Calculations on Ti2PdCu3Al2 (space group P-4m2) with DFT (r2SCAN) yield an elastic shear modulus of 58.1 GPa, an E of 155 GPa, a Poisson coefficient of 0.33, a ρ_calc of 6.72 g/cm^3, a bulk modulus B of 155 GPa and a universal anisotropy index A^U of 3.3.
With DFT (r2SCAN), we obtain for Ac(CN2)F (space group P21/m) a formation enthalpy of -1.93 eV/atom.